First-principles data

With r²SCAN+rVV10, we obtain for C10H14B2CdCl4N2O4 (space group P-1) a mean Bader charge (Cl) of -0.70 e. Calculations on monoclinic C14H12B2O4 (space group No. 14) with r²SCAN+rVV10 yield a mean Bader charge (C) of -0.14 e, a mean Bader charge (H) of 0.26 e, a mean Bader charge (B) of 2.30 e and a mean Bader charge (O) of -1.45 e. Calculations on monoclinic Ba2Ni2Ge2N (space group No. 12) with DFT-r2SCAN yield a mean Bader charge (Ba) of 1.27 e, a mean Bader charge (Ni) of -0.14 e, a mean Bader charge (Ge) of -0.46 e and a mean Bader charge (N) of -1.34 e. Calculations on NbRuRhGa (space group F-43m) with DFT-r2SCAN yield a mean Bader charge (Nb) of 1.36 e, a mean Bader charge (Ru) of -0.83 e, a mean Bader charge (Rh) of -0.86 e and a mean Bader charge (Ga) of 0.33 e. Calculations on tetragonal Ce2Sc2Si2C (space group No. 139) with DFT-r2SCAN yield a mean Bader charge (Ce) of 1.47 e, a mean Bader charge (Sc) of 1.61 e, a mean Bader charge (Si) of -2.03 e and a mean Bader charge (C) of -2.10 e. With r²SCAN+rVV10, we obtain for trigonal BaSrAg2As2 (barium strontium silver arsenide) (space group No. 164) a mean Bader charge (Ba) of 1.33 e, a mean Bader charge (Sr) of 1.44 e, a mean Bader charge (Ag) of -0.23 e and a mean Bader charge (As) of -1.15 e. Calculations on orthorhombic AgSnAsS4 (space group No. 74) with DFT-r2SCAN yield a mean Bader charge (Ag) of 0.48 e, a mean Bader charge (Sn) of 1.69 e, a mean Bader charge (As) of 0.94 e and a mean Bader charge (S) of -0.78 e. Calculations on rhombohedral intermetallic SrCa3Zn8 (space group No. 160) with DFT-r2SCAN yield a mean Bader charge (Sr) of 1.21 e, a mean Bader charge (Ca) of 1.30 e and a mean Bader charge (Zn) of -0.64 e. With DFT-r2SCAN, we obtain for Tl3NbO4 (space group Imm2) a mean Bader charge (Tl) of 0.73 e, a mean Bader charge (Nb) of 2.64 e and a mean Bader charge (O) of -1.21 e. Calculations on rhombohedral InAl3(BO3)4 (space group No. 155) with DFT-r2SCAN yield a mean Bader charge (In) of 2.04 e, a mean Bader charge (Al) of 2.61 e, a mean Bader charge (B) of 2.44 e and a mean Bader charge (O) of -1.63 e. With DFT-r2SCAN, we obtain for cubic intermetallic Cu3Zn (space group No. 221) a mean Bader charge (Cu) of -0.08 e and a mean Bader charge (Zn) of 0.23 e. With DFT-r2SCAN, we obtain for hexagonal intermetallic SrAg3Au2 (space group No. 191) a mean Bader charge (Sr) of 1.46 e, a mean Bader charge (Ag) of -0.09 e and a mean Bader charge (Au) of -0.60 e. Calculations on monoclinic ZrVS4 (zirconium vanadium sulfide) (space group No. 12) with r²SCAN+rVV10 yield a mean Bader charge (Zr) of 2.13 e, a mean Bader charge (V) of 1.62 e and a mean Bader charge (S) of -0.94 e. With DFT-r2SCAN, we obtain for PtCuGa2 (space group P-1) a mean Bader charge (Pt) of -1.07 e, a mean Bader charge (Cu) of -0.02 e and a mean Bader charge (Ga) of 0.55 e. With r²SCAN+rVV10, we obtain for Fr2SnCl6 (space group Fm-3m) a mean Bader charge (Fr) of 0.89 e, a mean Bader charge (Sn) of 2.13 e and a mean Bader charge (Cl) of -0.65 e. Calculations on TiFe2Pt (space group P4/mmm) with DFT-r2SCAN yield a mean Bader charge (Ti) of 1.41 e, a mean Bader charge (Fe) of 0.07 e and a mean Bader charge (Pt) of -1.55 e. With DFT-r2SCAN, we obtain for Mg2ZnGa9 (space group P4/mmm) a mean Bader charge (Mg) of 1.58 e, a mean Bader charge (Zn) of 0.12 e and a mean Bader charge (Ga) of -0.36 e. Calculations on monoclinic intermetallic ScPd2Au6 (space group No. 12) with DFT-r2SCAN yield a mean Bader charge (Sc) of 1.73 e, a mean Bader charge (Pd) of -0.15 e and a mean Bader charge (Au) of -0.24 e. Calculations on orthorhombic intermetallic Nb6MoIr (space group No. 38) with DFT-r2SCAN yield a mean Bader charge (Nb) of 0.42 e, a mean Bader charge (Mo) of -0.57 e and a mean Bader charge (Ir) of -1.97 e. Calculations on trigonal Ni(OH)2 (space group No. 164) with r²SCAN+U+rVV10 yield a mean Bader charge (Ni) of 1.36 e, a mean Bader charge (O) of -1.25 e and a mean Bader charge (H) of 0.57 e. With r²SCAN+rVV10, we obtain for trigonal W2MoTe4S2 (space group No. 156) a mean Bader charge (W) of 1.10 e, a mean Bader charge (Mo) of 0.63 e, a mean Bader charge (Te) of -0.32 e and a mean Bader charge (S) of -0.78 e. With r²SCAN+rVV10, we obtain for monoclinic Rb2Nb3Br9 (rubidium niobium bromide) (space group No. 12) a mean Bader charge (Rb) of 0.85 e, a mean Bader charge (Nb) of 1.24 e and a mean Bader charge (Br) of -0.60 e. With r²SCAN+rVV10, we obtain for tetragonal AcPSe (space group No. 107) a mean Bader charge (Ac) of 1.94 e, a mean Bader charge (P) of -0.63 e and a mean Bader charge (Se) of -1.31 e. With DFT-r2SCAN, we obtain for Pd2Pt7GaSb2 (space group Cmmm) a mean Bader charge (Pd) of -0.18 e, a mean Bader charge (Pt) of -0.33 e, a mean Bader charge (Ga) of 1.04 e and a mean Bader charge (Sb) of 0.82 e.